First-principles data

Task: estimate the DFT (PBE) result for the neutral Ge vacancy (VGe) in Si2CGe (P3m1) (36-atom cell, from the pure elements) (remark: doubtful: it includes the strain energy of another functional's geometry).
Answer: E_form -2.04 eV